formula  space group  case  theory  remark  result
zinc-blende InP  F-43m  Sn on In's site next to a vacancy of P, charge 0, atom: P with 3 In at 2.56 to 2.57 Å and 1 Sn at 2.64 Å, 2.6 Å from the defect  DFT (r2SCAN)  the vacancy's electrons may be shared out unevenly  P Bader charge q (ground state) -0.84 e; Δq_Bader(P) relative to the pristine bulk -0.02 e
cubic GaP  -  yttrium atom occupying a gallium lattice site (Y(Ga)), charge 0, atom: P with 3 Ga at 2.34 Å and 1 Y at 2.63 Å, 2.6 Å from the defect  DFT (r2SCAN)  -  P Bader charge q (ground state) -1.06 e; Δq_Bader(P) relative to the pristine bulk -0.26 e
additional phosphorus atom in the amorphous Ru80P20 matrix  -  relaxed from the largest voids, mean over sites  DFT (r2SCAN)  a learned potential made the glass  electrons lost by P at its resting site (Bader analysis) -0.07 e; P Bader volume at the local minimum 11.7 Å3; m_P at the local minimum 0 μB; minimum interatomic distance to P at its resting site 2.21 angstrom